{"formula": "Mn2O3", "sg": "C2/c", "xc": "r2SCAN+U", "spin polarisation of a current along its best direction [%]": 0.0, "largest altermagnetic splitting [eV]": 0.00, "mean altermagnetic splitting [eV]": 0.000, "lead of the best altermagnetic order over the best other [meV per magnetic atom]": -37.5}
{"formula": "orthorhombic CsGaTi2O6", "sg": "Immm, orthorhombic", "xc": "r2SCAN+rVV10", "bulk modulus [GPa]": 83}
{"formula": "triclinic CsSbP2O7", "sg": "P1, triclinic", "xc": "r2SCAN meta-GGA", "net magnetic moment [μB/atom]": 0.00}
{"formula": "hexagonal CsHgCl", "sg": "P63/mmc, hexagonal", "xc": "r2SCAN meta-GGA", "density [g/cm³]": 5.54, "energy above competing phases [meV/atom]": 89, "cohesive energy [eV/atom]": 2.22}
{"formula": "monoclinic B2O2NH", "sg": "P21, monoclinic", "xc": "HSE06 hybrid DFT", "computed band gap [eV]": 9.62}
{"formula": "monoclinic KBe2AlF8", "sg": "C2/m, monoclinic", "xc": "HSE06 hybrid DFT", "computed least direct gap [eV]": 9.66}
{"formula": "rhombohedral YNb4N5", "sg": "R-3m, rhombohedral", "xc": "DFT (PBE)", "volume [Å³/atom]": 11.3}
{"formula": "monoclinic Na3GdI6", "sg": "C2, monoclinic", "xc": "r2SCAN+rVV10", "volume [Å³/atom]": 37.7}
{"formula": "CdMnBr4", "sg": "R-3m", "xc": "PBEsol+DMFT at 600 K", "magnetic ions' share of the states at the poorer edge of that gap [%]": 0.0}
{"formula": "tetragonal Mn2Cu5GaAs2", "sg": "I4/mmm, tetragonal", "xc": "r2SCAN+rVV10", "density [g/cm³]": 7.93, "cohesive energy [eV/atom]": 3.87, "states at Fermi level [per eV per atom]": 0.227}
{"formula": "EuTiNb2N4", "sg": "P-3m1", "xc": "r2SCAN meta-GGA", "shear modulus [GPa]": 160, "Young's modulus [GPa]": 397}
{"formula": "tetragonal Tl2VCl5", "sg": "P4/mmm, tetragonal", "xc": "r2SCAN+U", "computed least direct gap [eV]": 1.68}
{"formula": "Cs7Fe2Cl11", "sg": "C2/m", "xc": "r2SCAN+U+rVV10", "largest atomic moment [μB]": 3.57, "magnetisation [T]": 0.00, "lead of parallel spins over the best other order [meV per magnetic atom]": -1.1}
{"formula": "rhombohedral Rb3Au3P2", "sg": "R-3m, rhombohedral", "xc": "HSE06 hybrid DFT", "computed least direct gap [eV]": 1.86}
{"formula": "tetragonal AgYF4", "sg": "I4/mcm, tetragonal", "xc": "r2SCAN meta-GGA", "density [g/cm³]": 5.24, "cohesive energy [eV/atom]": 5.10}
{"formula": "monoclinic RbTlHg2Br6", "sg": "P21/m, monoclinic", "case": "ISPIN = 1", "xc": "r2SCAN+rVV10", "formation energy [eV/atom]": -0.91}
{"formula": "Na2Fe3SbO8", "sg": "P4332", "xc": "r2SCAN+U", "remark": "the magnetic order is undecided", "net magnetic moment [μB/atom]": 0.36}
{"formula": "monoclinic Zr2CuP", "sg": "P21/m, monoclinic", "xc": "DFT (PBEsol)", "density [g/cm³]": 6.92, "states at Fermi level [per eV per atom]": 0.75}
{"formula": "tetragonal NaPdAs", "sg": "I4/mmm, tetragonal", "xc": "r2SCAN meta-GGA", "volume [Å³/atom]": 20.3}
{"formula": "rhombohedral LaCoH6", "sg": "R-3m, rhombohedral", "xc": "HSE06 hybrid DFT", "computed least direct gap [eV]": 3.47}
{"formula": "rhombohedral PbLa2MnO6", "sg": "R3, rhombohedral", "xc": "r2SCAN+U", "volume [Å³/atom]": 14.4}
{"formula": "triclinic Ca3Sm2Tc3O12", "sg": "P-1, triclinic", "xc": "HSE06 hybrid DFT", "volume [Å³/atom]": 12.4}
{"formula": "tetragonal TlSb4F13", "sg": "I-4, tetragonal", "xc": "r2SCAN+rVV10", "density [g/cm³]": 5.44, "energy above competing phases [meV/atom]": -17, "cohesive energy [eV/atom]": 3.87}
{"formula": "Eu4N2HBr", "sg": "R-3m", "xc": "r2SCAN meta-GGA", "remark": "the magnetic order is undecided", "net magnetic moment [μB/atom]": 3.50}